First-principles data

Crystal  Space group  System  Functional  Result
CeThO4  P63mc  -  HSE06  calculated least direct gap 3.21 eV
CsGaSe2-mC64  C2/c  -  HSE06  calculated least direct gap 2.89 eV; calculated band gap with spin-orbit coupling 2.81 eV
HgMo2Te4  R-3m  -  HSE06+D3  calculated least direct gap 1.71 eV; calculated band gap with spin-orbit coupling 1.02 eV; density 8.96 g/cm³; energy above competing phases 25 meV/atom
SiTe  No. 160  -  HSE06  calculated least direct gap 0.36 eV
RaSe3S4  P3  -  HSE06  calculated least direct gap 2.27 eV
ordered MgHf0.5Ti0.5O3  No. 73  -  r²SCAN+U  calculated least direct gap 3.69 eV; calculated band gap with spin-orbit coupling 3.67 eV
SnCaKRbO4  No. 82  -  HSE06  calculated least direct gap 4.36 eV; density 3.62 g/cm³; energy above competing phases 38 meV/atom
CuLu2CsTeSe3  No. 156  -  HSE06  calculated least direct gap 2.18 eV; calculated band gap with spin-orbit coupling 1.44 eV
Ra3Mo2O9  R-3c  -  HSE06  calculated least direct gap 4.36 eV; density 7.65 g/cm³; energy above competing phases -12 meV/atom
In2ZnGeN4  No. 121  -  HSE06  calculated least direct gap 1.54 eV; calculated band gap with spin-orbit coupling 1.53 eV
RbCa2Mo2ReO12  C2/c  -  r²SCAN  calculated least direct gap 3.45 eV
Hf3Bi2Rb2S10  No. 84  -  HSE06  calculated least direct gap 2.22 eV
LiBC  No. 194  -  HSE06+D3  calculated least direct gap 1.98 eV; density 2.28 g/cm³
CuBTe2  I-42d  -  HSE06  calculated least direct gap 1.91 eV
TlNaRbCsF6  No. 216  -  HSE06  calculated least direct gap 5.67 eV; calculated band gap with spin-orbit coupling 5.64 eV
Fe2GaAs3O12  No. 5  -  HSE06  calculated least direct gap 4.56 eV; density 3.66 g/cm³; energy above competing phases 4 meV/atom
V2BaO6  No. 60  -  r²SCAN  calculated least direct gap 2.70 eV
BiGd3O6  No. 164  -  HSE06  calculated least direct gap 3.48 eV
CuLa3SiS7  No. 173  -  HSE06  calculated least direct gap 2.83 eV; density 4.51 g/cm³; energy above competing phases -53 meV/atom
SnHf2O5  No. 14  -  HSE06  calculated least direct gap 3.30 eV; calculated band gap with spin-orbit coupling 3.27 eV; density 8.28 g/cm³; energy above competing phases 30 meV/atom
LiCuZnTe2  P-4m2  no spin  HSE06  calculated least direct gap 0.88 eV; density 5.35 g/cm³
Ti2Th2AlCsO10  No. 14  -  HSE06  calculated least direct gap 4.80 eV
CaCO3·H2O  No. 63  -  HSE06  calculated least direct gap 6.38 eV
LiCu4Cd6Ga5S16  P2  -  HSE06  calculated least direct gap 1.33 eV; calculated band gap with spin-orbit coupling 1.33 eV
AgNaF4  No. 36  -  HSE06  calculated least direct gap 3.65 eV; calculated band gap with spin-orbit coupling 3.58 eV
ZnBe3Se4  Cm  no spin  r²SCANh  calculated least direct gap 3.59 eV; density 4.59 g/cm³
CuNaRbP  No. 59  -  r²SCAN  calculated least direct gap 0.96 eV
KLiCdTe2  Cmc21  -  HSE06  calculated least direct gap 2.25 eV
Sr11Sb4Te5  No. 9  -  HSE06  calculated least direct gap 2.09 eV; calculated band gap with spin-orbit coupling 1.89 eV
SnCaK2O4  No. 12  -  HSE06  calculated least direct gap 3.99 eV; density 4.21 g/cm³; energy above competing phases 2 meV/atom
Zr6SiBr12  No. 148  -  HSE06  calculated least direct gap 0.42 eV
SrK2Br4  No. 55  -  HSE06  calculated least direct gap 5.52 eV